rev-vdW-DF2 run on Pr2Nd3Se6 [C2/m] (remark: 4f moments left out) finished: magnetic moment = 0.00 μB per atom